rearranged form of fluorinated β-Ga2O3(010), with terminal F and bridging F, recoil ejection of F from the surface, kick 25° from the outward normal at a random open azimuth to the outermost F, which has 1 F-Ga bond to the surface, 1.37 nm² cell at 0 K, single trajectory after a 6.078 eV recoil by r²SCAN molecular dynamics → force pulling the F back (at 8.54 fs) 4.06 eV/Å, force pulling the F back (at 17.94 fs) 2.91 eV/Å, force pulling the F back (at 35.38 fs) 1.00 eV/Å, force pulling the F back (at 58.34 fs) 0.32 eV/Å